At the DFT (PBEsol) level, In2AgP (space group Cmcm) shows a cell volume per atom of 21.3 Å^3/atom.